Simulation summary

According to DFT (PBEsol), Pb3Ti2O5F4 in I4/mmm (at 16 GPa) has a me* of 0.58 mₑ. According to r2SCAN meta-GGA, MgScNO in Pbcm (at 6 GPa) has a me* of 0.65 mₑ. At the r2SCAN meta-GGA level, BaHfTa2O8 in P-3m1 shows a me* of 0.98 mₑ. At the mTASK level, ordered Cs0.5K0.5Te0.5Se0.5 in P3m1 (+2.4% uniaxial strain along [11-20], other dimensions held) shows a me* of 0.49 mₑ. At the TM level, Ca2SiO4 in P2_1/m shows a me* of 0.51 mₑ. According to r2SCAN meta-GGA, Al2ZrO5 in Cmcm has a me* of 1.45 mₑ. At the rVV10 level, C4H3F2N in Pbca (at 1 GPa) shows a me* of 0.65 mₑ. At the r²SCAN+rVV10 level, C10H6Se2 in P-1 (at 0.5 GPa) shows a me* of 1.26 mₑ.